RPBE predicts that a (011̄1)-oriented surface of trigonal AlGa₂Pt₂ in P3̄m1, trigonal has an energy of hydrogen adsorption with the revised Perdew–Burke–Ernzerhof (RPBE) functional of 0.18 eV.